[HSE06-D3(BJ)//r2SCAN+rVV10] bare InN(0001)-2×2 surface with In adatoms, neutral Ge atom on In's site, 1.30 nm² cell (remark: r2SCAN+rVV10 missed its lab check; the polar slab has an unscreened field): energy of the substituent replacing an adatom relative to layer 5 (negative if favourable) = 0.10 eV, ΔE_seg, 5th atomic layer → outermost-layer site bearing an adatom (< 0 if favourable) = -0.19 eV, segregation energy from the fifth atomic layer to a threefold top-layer site (negative if favourable) = 0.44 eV, segregation energy E_seg in the third atomic layer relative to the fifth (negative if favourable) = -0.38 eV